* IrN2 in Pnnm: r²SCAN average DOS within approximately ±0.2 eV of the Fermi level 0.359 states/eV per atom